Calculated properties

crystal  space group  case  method  result
CoNiAl2  Pmm2  +0.5% uniaxial strain along [001]  PBE  cell parameter a 2.696 Å; unit-cell parameter b 3.640 Å; unit cell dimension c 5.072 Å; density 5.723 g/cm3; mean NN distance 2.455 Å; shortest bond length from Al to its first coordination sphere 2.448 Å
WRuO$_4$ (tungsten ruthenium oxide)  #187  -  PBE+D3(BJ)  magnetic moment per atom 0.1 μB per atom
GeSi$_4$  #166  -1.5% (0001) biaxial strain  GFN1-xTB (tight binding)  cell volume per atom 22 Å3/atom
Rb$_2$Ca$_2$AsSb  #99  +1.5% (001) biaxial strain  PBEsol  cell volume per atom 38 Å3/atom